Computed values

crystal & space group & system & theory & remark & result \\
\hline
SiC & P63mc & S on Si's site at the single Shockley stacking fault (3,1) on (0001), 4H polytype, Zhdanov numbers counted towards the Si face, charge 0, relative to its cubic site in the bulk & r2SCAN (VASP) & not checked against measurements; a lower structure may be missing & segregation energy E$_{seg}$ (negative if favorable) in locally cubic stacking, 0.9 Å from the fault center on the anion-face side -0.087 eV; site energy at 1.6 Å from the fault center toward the cation face (hexagonal stacking) -0.002 eV; segregation energy E$_{seg}$ (negative if favorable) in locally cubic stacking, 3.5 Å from the fault center on the anion-face side -0.028 eV; site energy at 4.1 Å from the fault center toward the cation face (hexagonal stacking) -0.045 eV; site energy at 14.2 Å from the fault center toward the cation face (hexagonal stacking) 0.022 eV \\
Ge & P63/mmc & Si on Ge's site at the I3 (T2) stacking fault on (0001), charge 0, relative to its site in the bulk & HSE06 on r2SCAN geometries (VASP) & not checked against measurements & site energy at 1.2 Å from the fault center (hexagonal stacking) 0.007 eV; segregation energy in a cubic-stacked layer 2.1 Å from the fault centre -0.010 eV \\